| compound | system | functional | remark | result |
|---|---|---|---|---|
| SiH₄ on NbSi₂(101̄2) with Si termination and an F precoverage of 16.3 per nm² | surface cell area 1.53 nm² | r²SCAN+rVV10//rev-vdW-DF2 | the same calculation in rev-vdW-DF2 missed its lab check on clean surfaces; the surface itself rearranges; it may split as it lands; an adsorbed state may be short-lived; the layer has a lower arrangement that the search missed; may include a further rebuilding of the surface; it binds differently on the clean surface | change in adsorption energy relative to the clean surface (positive = weaker binding) 0.67 eV |
| bixbyite indium oxide | V_In–F_O pair, In sublattice position coordinated by 6 O atoms, mean separation 2.19 Å, total spin magnetization 2 μB (charge state +2), 1 μB (charge state +1) | DD-r²SCAN | the same atoms are lower as another defect | configuration coordinate displacement ΔQ for the +2/+1 transition 3.01 amu^½ Å; maximum atomic displacement between charge states +2 and +1 0.17 Å |